{"formula": "reaction Ru(CH3)Cp(CO)2(g) + 6 HCOOH(g) → Ru(s) + 14 CO(g) + 10 H2(g)", "xc": "CCSD(T) with measured sublimation enthalpies", "298 K reaction enthalpy [eV]": 9.28}
{"formula": "reaction MoO2Cl2(g) + H2(g) → Mo(s) + O2(g) + 2 HCl(g)", "xc": "CCSD(T) with measured sublimation enthalpies", "298 K reaction enthalpy [eV]": 4.40}